DFT results

| Crystal | Symmetry | Case | Method | Result |
|---|---|---|---|---|
| Zr5Au3 | P4/mmm, No. 123 | - | DFT (r2SCAN) | E_form -0.46 eV atom⁻¹ |
| Fe2Be | I4/mcm | (301) surface | DFT (r2SCAN) | work function φ 4.12 eV |
| MnPt12In3 | Im-3m | - | r²SCAN, with independent particles | extinction coefficient κ of the film at a wavelength of 248 nm 1.89; n (film, λ = 248 nm) 1.69 |
| InNbO4 | P2/c, No. 13 | - | r²SCAN, quasi-harmonic to first order | r2SCAN-calculated average linear thermal expansivity at T = 300 K 4.5 ×10⁻⁶ K⁻¹; mean linear CTE (300–1000 K, r2SCAN) 5.7 ×10⁻⁶ K⁻¹; r2SCAN Grüneisen parameter γ at 300 K 0.92; isochoric temperature derivative of pressure at 300 K from r2SCAN 2.39 MPa/K |